Computed values

La2N (R-3m) was studied in r2SCAN+rVV10, where its formation enthalpy equals -1.05 eV per atom.

Hf1 N4 Zr2 (Cmc2_1) was studied in r2SCAN meta-GGA, where its mass density equals 8.16 g/cm^3 and its cohesive energy per atom equals 7.09 eV per atom.

Be1 Te2 Zn1 (I-42d) was studied in r2SCAN meta-GGA, where its calculated energy band gap equals 2.36 eV.

Within r2SCAN+U, olivine-type CaCoGeO4 is found to have a volume per atom of 12.9 Å^3/atom.

The (114) face of Ag1 Ca1 Pd2 (I4/mmm) was studied in r2SCAN meta-GGA, where its electron work function equals 3.51 eV.

Within r2SCAN meta-GGA, In1 Pd1 Sb1 (P4_2/mmc) is found to have a G-modulus of 23 GPa and a Young modulus of 64 GPa.

Within r2SCAN meta-GGA, the (010) face of As1 Cu3 S3 Se1 (Cm) is found to have a r2SCAN molecular adsorption energy of CH4 of -0.16 eV.

Al3 Ga1 P4 (P-43m) was studied in HSE06 hybrid DFT, where its net spin moment equals 0.00 μB per atom.

Within r2SCAN meta-GGA, the (100) surface of Sr3Nb4O12 (Im-3m) is found to have a surface energy per unit area of 1.14 J m⁻².

Within r2SCAN+rVV10, averaged at 300 K, As1 Na1 Zn1 (P4/nmm) is found to have a direction-averaged hole mass of 0.37 mₑ.

Within RPBE, the (001) surface of Tb4Bi3Te (I4/mmm) (remark: on the TbBi side of (001), O next to Tb, H to Bi and Tb) is found to have a RPBE activation energy for H2O dissociation from the gas phase of 0.44 eV, a dissociation barrier of adsorbed H2O (RPBE) of 0.99 eV and a RPBE energy of the H2O dissociation transition state relative to the gas-phase molecule and clean surface of 0.441 eV.

Within r2SCAN meta-GGA, Fe4 Ge4 U3 (Immm) is found to have an average formation energy E_f for a vacancy set of 1.63 eV.